HSE06 on r²SCAN geometries run on fluorinated α-Al2O3(0001), with 15.3 bridging F per nm², then modified (O replaced by 2 F: 2.2 per nm²), recoil ejection of AlF from the surface, kick along the outward normal to the group AlF as a whole, which has 4 Al-F bonds to the surface and whose Al lies 1.34 Å below the highest atom, 1.37 nm² cell at 0 K (remark: not checked against measurements) finished: energy to remove a neutral AlF fragment to infinity without any relaxation = 13.96 eV
DFT-r2SCAN run on bare NiSi(010), in the setting Pnma, whose b is the shortest axis, recoil ejection of Ni from the surface, Ni pushed directly away from the surface along its normal, 3 Ni-Ni and 4 Ni-Si bonds holding it, 0.03 Å beneath the uppermost atom, 1.13 nm² cell at 0 K (remark: not checked against measurements) finished: energy cost of removing a neutral nickel atom with all atomic positions fixed = 5.96 eV
r²SCAN+rVV10 on r²SCAN geometries run on aminated monoclinic HfO2(001), with 3.8 bridging NH2 and 3.8 bridging OH per nm², recoil ejection of H from the surface, kick along the outward normal to the H atom, which has 1 H-O bond to the surface and lies 1.39 Å below the highest atom, 1.06 nm² cell at 0 K (remark: not checked against measurements) finished: energy cost of removing a neutral hydrogen atom with all atomic positions fixed = 5.26 eV
HSE06 on r²SCAN geometries run on initially bare MgO(100), with O replaced by 2 F at 5.7 per nm², recoil ejection of Mg from the surface, Mg kicked along the outward surface normal, bonded by 3 Mg-O and 2 Mg-F bonds, 2.27 Å beneath the topmost atom, 1.41 nm² supercell, T = 0 K (remark: not checked against measurements) finished: energy cost of removing a neutral magnesium atom with all atomic positions fixed = 11.76 eV
PBEsol on r²SCAN geometries run on Ge(100)-(2×1), with one H on each dimer atom, recoil ejection of H from the surface, kick along the outward normal to the H atom, which has 1 H-Ge bond to the surface and is outermost, 1.28 nm² cell at 0 K (remark: the same calculation in r2SCAN missed its lab check on differences between elements' cohesive energies) finished: energy cost of removing a neutral hydrogen atom with all atomic positions fixed = 3.15 eV
RPBE on r²SCAN geometries run on hydrogen-terminated silicon (100)-(2×1) with singly capped dimer atoms and 5.1 × 10¹⁴ cm⁻² of iodine in place of hydrogen, recoil ejection of SiI from the surface, surface-normal impulse toward the vacuum on all of SiI, linked to the slab by 3 Si–Si bonds, its Si located 2.35 Å below the uppermost atom, 1.18 nm² cell at 0 K (remark: the same calculation in r2SCAN missed its lab check on differences between elements' cohesive energies) finished: energy to remove a neutral SiI fragment to infinity without any relaxation = 5.14 eV
DFT-r2SCAN run on ruthenium (10-10) (clean starting surface, added oxygen coverage 6.5 nm⁻²), recoil ejection of O from the surface, 0.92 nm² slab at 0 K, outermost O launched along the outward normal, 3 bonds to substrate Ru (remark: this method missed its lab check on differences between elements' cohesive energies) finished: energy cost of removing a neutral oxygen atom with all atomic positions fixed = 5.50 eV
DFT-r2SCAN run on tungsten (110) (clean starting surface, added hydrogen coverage 10.6 nm⁻²), recoil ejection of W from the surface, W pushed directly away from the surface along its normal, 10 W-W and 3 W-H bonds holding it, 1.06 Å beneath the uppermost atom, 0.85 nm² cell at 0 K (remark: this method missed its lab check on differences between elements' cohesive energies; the free atom's calculated spin isn't the real one's) finished: energy cost of removing a neutral tungsten atom with all atomic positions fixed = 10.28 eV
RPBE on r²SCAN geometries run on aluminum (111) (clean starting surface, added oxygen coverage 14.5 nm⁻²), recoil ejection of Al from the surface, Al pushed directly away from the surface along its normal, 9 Al-Al and 3 Al-O bonds holding it, 0.72 Å beneath the uppermost atom, 0.83 nm² cell at 0 K (remark: the same calculation in r2SCAN missed its lab check on differences between elements' cohesive energies) finished: energy cost of removing a neutral aluminum atom with all atomic positions fixed = 6.62 eV
RPBE on r²SCAN geometries run on (101) α-cristobalite SiO2 with an OCH3 density of 4.9 nm⁻², recoil ejection of O from the surface, O atom 3.31 Å below the topmost atom, with 2 O-Si bonds to the surface, recoil along the outward surface normal, 1.63 nm² cell, 0 K (remark: not checked against measurements) finished: energy cost of removing a neutral oxygen atom with all atomic positions fixed = 8.76 eV
r²SCAN+rVV10 on r²SCAN geometries run on bare 4H-SiC(11-20), recoil ejection of C from the surface, C atom 1.56 Å below the topmost atom, with 4 C-Si bonds to the surface, recoil along the outward surface normal, 1.07 nm² cell, 0 K (remark: not checked against measurements) finished: energy cost of removing a neutral carbon atom with all atomic positions fixed = 11.95 eV
RPBE on r²SCAN geometries run on Si0.5Ge0.5(100) (2×1), H-capped on every dimer atom, with 3.3 nm⁻² of the H exchanged for Cl, recoil ejection of Cl from the surface, outermost Cl atom with 1 Cl-Si bond to the surface, recoil along the outward surface normal, 1.22 nm² cell, 0 K (remark: not checked against measurements) finished: energy cost of removing a neutral chlorine atom with all atomic positions fixed = 3.92 eV
RPBE on r²SCAN geometries run on copper (110) (clean starting surface, added bromine coverage 11.2 nm⁻²), recoil ejection of Br from the surface, 0.72 nm² slab at 0 K, outermost Br launched along the outward normal, 2 bonds to substrate Cu (remark: the same calculation in r2SCAN missed its lab check on differences between elements' cohesive energies) finished: energy cost of removing a neutral bromine atom with all atomic positions fixed = 3.10 eV
HSE06 on r²SCAN geometries run on hydroxylated anatase TiO2(001), with 4.7 terminal OH per nm², recoil ejection of H from the surface, outermost H atom with 1 H-O bond to the surface, recoil along the outward surface normal, 1.28 nm² cell, 0 K (remark: not checked against measurements) finished: energy cost of removing a neutral hydrogen atom with all atomic positions fixed = 5.37 eV
HSE06 on r²SCAN geometries run on reconstructed amorphous InGaZnO4 with OH, plus 5.2 HF per nm², recoil ejection of ZnF from the surface, kick away from the surface along its normal, on ZnF as a whole incl. bridging ligands, 3 Zn-O, 1 Zn-F and 1 F-Zn anchoring bonds, Zn 3.80 Å below the topmost atom, 1.16 nm² cell, 0 K (remark: not checked against measurements; a learned potential made the glass) finished: energy to remove a neutral ZnF fragment to infinity without any relaxation = 8.46 eV
DFT-r2SCAN run on reconstructed adsorbate-free β-Ga2O3(010), recoil ejection of Ga from the surface, Ga atom 0.29 Å below the topmost atom, with 4 Ga-O bonds to the surface, recoil along the outward surface normal, 1.37 nm² cell, 0 K (remark: not checked against measurements) finished: energy cost of removing a neutral gallium atom with all atomic positions fixed = 11.19 eV
RPBE on r²SCAN geometries run on initially bare TiN(100), with N replaced by 3 F at 1.4 per nm², recoil ejection of F from the surface, F atom 2.01 Å below the topmost atom, with 5 F-Ti bonds to the surface, recoil along the outward surface normal, 0.71 nm² cell, 0 K (remark: not checked against measurements) finished: energy cost of removing a neutral fluorine atom with all atomic positions fixed = 5.10 eV
PBEsol on r²SCAN geometries run on monolayer of MoS2, then modified (S replaced by 2 O: 5.7 per nm²), recoil ejection of Mo from the surface, kick along the outward normal to the Mo atom, which has 3 Mo-S and 3 Mo-O bonds to the surface and lies 3.67 Å below the highest atom, 1.40 nm² cell at 0 K (remark: not checked against measurements) finished: energy cost of removing a neutral molybdenum atom with all atomic positions fixed = 14.55 eV
DFT-r2SCAN run on AlN(10-10), with one OH on each top Al and one H on each top N, recoil ejection of H from the surface, kick along the outward normal to the H atom, which has 1 H-O bond to the surface and is outermost, 0.93 nm² cell at 0 K (remark: not checked against measurements) finished: energy cost of removing a neutral hydrogen atom with all atomic positions fixed = 5.51 eV
RPBE on r²SCAN geometries run on reconstructed adsorbate-free β-Si3N4(0001), recoil ejection of Si from the surface, θ = 25° from the outward normal, φ random over open azimuths, Si with 3 Si-N surface bonds sitting 0.66 Å beneath the highest atom, 1.50 nm² cell, T = 0 K (remark: not checked against measurements) finished: energy cost of removing a neutral silicon atom with all atomic positions fixed = 12.21 eV
r²SCAN+rVV10 on r²SCAN geometries run on GaN(0001) surface with Cl at three-quarter coverage with respect to the top Ga layer, recoil ejection of Cl from the surface, outermost Cl atom with 1 Cl-Ga bond to the surface, recoil along the outward surface normal, 1.05 nm² cell, 0 K (remark: not checked against measurements) finished: energy cost of removing a neutral chlorine atom with all atomic positions fixed = 4.44 eV
PBEsol on r²SCAN geometries run on adsorbate-free Mo(100), recoil ejection of Mo from the surface, kick 25° from the outward normal at a random open azimuth to the outermost Mo, which has 9 Mo–Mo bonds to the surface, 0.79 nm² cell at 0 K (remark: the same calculation in r2SCAN missed its lab check on differences between elements' cohesive energies) finished: energy cost of removing a neutral molybdenum atom with all atomic positions fixed = 7.97 eV